crystal & space group & functional & calculated band gap [eV] \\
\hline
HfIrPtCu & Pmmm & r2SCAN & 0.00 \\